Calculated properties

At the PET-OMAD-S (machine-learned potential) level, Ni2PtAg3Bi6 in R-3 shows a V/N of 22.6 Å3/atom.

According to PET-OMat-S (machine-learned potential), LaRuRh in Imma has an isotropic shear modulus μ (Hill approximation) of 42.53 GPa, a Young's modulus (Voigt–Reuss–Hill average) of 115.3 GPa, an isotropic Poisson ratio (VRH) of 0.355, an isotropic aggregate VP of 4.366 km/s, an aggregate shear-wave velocity VS of 2.069 km/s and a θD from the mean sound velocity of 259.3 K.

At the revTPSS level, L12 Ti3Al in Pm-3m (remark: doubtful) shows a mean Fermi velocity ⟨vF⟩ of 1.762 10⁵ m/s.

According to rev-vdW-DF2, ordered Zn0.25Cd0.75Te in R3m has a lowest Γ-point phonon frequency excluding acoustic modes (imaginary reported as negative) of -38.78 1/cm.

According to SOGGA, Ba3Mg2As4 in C2/m (under 1.5 GPa) has a V/N of 27.5 Å3/atom.

At the HISS level, TaRhAgCu in F-43m shows a lowest Γ-point phonon frequency excluding acoustic modes (imaginary reported as negative) of 122.7 1/cm.

At the GW (G0W0 from HSE06) level, Cs2SrMgBr6 in Fm-3m shows a theoretical smallest direct gap of 6.789 eV.

According to optB88-vdW, Mg3Hg2ZnS6 in P3m1 has a CBM effective mass of 0.14 m_e.

At the PBEsol level, AuCuAl2Se4 in I-4 (+1.12% shear, axes [100] and [001]) shows a lowest Γ-point phonon frequency excluding acoustic modes (imaginary reported as negative) of 19.99 1/cm.

According to HSE06@PBE, LiAsF6 (lithium hexafluoroarsenate) in R-3 has a theoretical smallest direct gap of 7.541 eV.

According to HSE06, MgCdGe2As4 in I-4 has a lowest Γ-point phonon frequency excluding acoustic modes (imaginary reported as negative) of 60.25 1/cm.

At the PBEsol level, NbRhPtAg in I-4m2 shows a lowest Γ-point phonon frequency excluding acoustic modes (imaginary reported as negative) of 133.3 1/cm, an ab-plane electron-phonon resistivity at 300 K of 11.94 μΩ·cm, an e-ph resistivity at 300 K (I ∥ c) of 7.461 μΩ·cm, a λep of 0.204 and an electron MFP at 300 K of 12.37 nm.